DFT results

compound	case	functional	remark	result
fluorinated monoclinic HfO2(001), with 7.6 bridging F per nm², then modified (added HF: 0.9 per nm²)	recoil ejection of HfF3 from the surface, kick along the outward normal to the group HfF3 as a whole with ligands that it shared with its neighbours, which has 4 Hf-O and 2 F-Hf bonds to the surface and whose Hf lies 1.74 Å below the highest atom, 1.06 nm² cell at 0 K, one trajectory after a recoil of 11.89 eV, the departing fragment being the kicked atoms with any ligands that hung on them, less any that have broken away	r2SCAN molecular dynamics	may be off, as the trajectory didn't conserve energy well	kinetic energy of the departing fragment along the normal (at 17.8 fs) 9.97 eV; kinetic energy of the departing fragment along the normal (at 35.8 fs) 7.76 eV; kinetic energy of the departing fragment along the normal (at 56.8 fs) 5.80 eV; kinetic energy of the departing fragment along the normal (at 82.3 fs) 3.74 eV; kinetic energy of the departing fragment along the normal (at 113.8 fs) 2.28 eV; kinetic energy of the departing fragment along the normal (at 157.3 fs) 1.27 eV
initially bare Al(111), then modified (added Br: 10.9 per nm²)	recoil ejection of AlBr2 from the surface, kick along the outward normal to the group AlBr2 as a whole, which has 2 Al-Br bonds to the surface and whose Al lies 2.06 Å below the highest atom, 0.83 nm² cell at 0 K, one trajectory after a recoil of 1.834 eV, the departing fragment being the kicked atoms with any ligands that hung on them, less any that have broken away	r2SCAN molecular dynamics	may be off, as the trajectory didn't conserve energy well	kinetic energy of the departing fragment along the normal (at 39.03 fs) 1.36 eV; kinetic energy of the departing fragment along the normal (at 89.67 fs) 0.59 eV; kinetic energy of the departing fragment along the normal (at 179.27 fs) 0.15 eV; kinetic energy of the departing fragment along the normal (at 522.1 fs) 0.00 eV; kinetic energy of the departing fragment along the normal (at 1133.74 fs) 0.12 eV; kinetic energy of the departing fragment along the normal (at 1285.68 fs) 0.06 eV
initially bare Mo(110), then modified (added H: 4.8 per nm²)	recoil ejection of MoH from the surface, kick along the outward normal to the group MoH as a whole with ligands that it shared with its neighbours, which has 10 Mo-Mo, 1 Mo-H and 2 H-Mo bonds to the surface and whose Mo lies 1.10 Å below the highest atom, 0.84 nm² cell at 0 K, one trajectory after a recoil of 7.958 eV, the departing fragment being the kicked atoms with any ligands that hung on them, less any that have broken away	r2SCAN molecular dynamics	-	kinetic energy of the departing fragment along the normal (at 150.39 fs) 0.65 eV; kinetic energy of the departing fragment along the normal (at 198.79 fs) 0.40 eV
dimerized Si0.5Ge0.5(100) (2×1) with one H adsorbed on every dimer atom	recoil ejection of SiH from the surface, kick 50° from the outward normal at a random open azimuth to the group SiH as a whole, which has 3 Si-Ge bonds to the surface and whose Si lies 1.47 Å below the highest atom, 1.22 nm² cell at 0 K, one trajectory after a recoil of 8.626 eV, the departing fragment being the kicked atoms with any ligands that hung on them, less any that have broken away	r2SCAN molecular dynamics	-	kinetic energy of the departing fragment along the normal (at 10.83 fs) 2.98 eV; kinetic energy of the departing fragment along the normal (at 23.6 fs) 1.80 eV; kinetic energy of the departing fragment along the normal (at 40.92 fs) 0.91 eV; kinetic energy of the departing fragment along the normal (at 62.96 fs) 0.66 eV; kinetic energy of the departing fragment along the normal (at 86.08 fs) 0.73 eV; kinetic energy of the departing fragment along the normal (at 110.96 fs) 0.54 eV
β-Si3N4(0001) with 6.0 NH2 and 6.0 NH per nm², after adding 0.7 HF per nm²	recoil ejection of SiF(NH2) from the surface, SiF(NH2) launched outward along the surface normal with 13.35 eV, all its atoms at one velocity, 2 Si-N surface bonds, Si 1.57 Å below the highest atom, 1.50 nm² cell at 0 K, single run, the outgoing fragment being the kicked atoms with any ligands still hanging on, minus any that broke away	r2SCAN molecular dynamics	may be off, as the trajectory didn't conserve energy well	kinetic energy of the departing fragment along the normal (at 184.28 fs) 0.43 eV; kinetic energy of the departing fragment along the normal (at 237.38 fs) 0.15 eV
monolayer of MoS2, then modified (S replaced by 2 O: 5.7 per nm²)	recoil ejection of SO2 from the surface, SO2 launched outward along the surface normal with 1.678 eV, all its atoms at one velocity, 2 S-O surface bonds, S 0.71 Å below the highest atom, 1.40 nm² cell at 0 K, single run, the outgoing fragment being the kicked atoms with any ligands still hanging on, minus any that broke away	r2SCAN molecular dynamics	may be off, as the trajectory didn't conserve energy well	kinetic energy of the departing fragment along the normal (at 596.02 fs) 0.08 eV
rearranged amorphous Al2O3 with OH, then modified by adding 5.4 HF per nm²	recoil ejection of AlF2 from the surface, 10.2 eV recoil of AlF2 as a whole along the outward surface normal, 2 Al-O and 1 Al-F bonds to the surface, Al 1.29 Å below the highest atom, 1.11 nm² cell, 0 K, single trajectory, departing fragment = kicked atoms plus any ligands still attached, minus any atoms that broke away	r2SCAN molecular dynamics	may be off, as the trajectory didn't conserve energy well; a learned potential made the glass	kinetic energy of the departing fragment along the normal (at 135.04 fs) 1.08 eV; kinetic energy of the departing fragment along the normal (at 165.04 fs) 0.95 eV; kinetic energy of the departing fragment along the normal (at 189.19 fs) 1.36 eV; kinetic energy of the departing fragment along the normal (at 221.09 fs) 0.70 eV; kinetic energy of the departing fragment along the normal (at 269.17 fs) 0.26 eV
α-quartz (SiO2) (0001) with 9.7 geminal SiOH/nm², 6.3 OH/nm² replaced by F	recoil ejection of SiF2 from the surface, SiF2 launched outward along the surface normal with 17.77 eV, all its atoms at one velocity, 2 Si-O surface bonds, Si 1.28 Å below the highest atom, 1.44 nm² cell at 0 K, single run, the outgoing fragment being the kicked atoms with any ligands still hanging on, minus any that broke away	r2SCAN molecular dynamics	may be off, as the trajectory didn't conserve energy well	kinetic energy of the departing fragment along the normal (at 7.51 fs) 15.06 eV; kinetic energy of the departing fragment along the normal (at 16.49 fs) 10.12 eV; kinetic energy of the departing fragment along the normal (at 26.23 fs) 5.76 eV; kinetic energy of the departing fragment along the normal (at 42.73 fs) 1.42 eV; kinetic energy of the departing fragment along the normal (at 84.73 fs) 0.21 eV; kinetic energy of the departing fragment along the normal (at 200.23 fs) 0.06 eV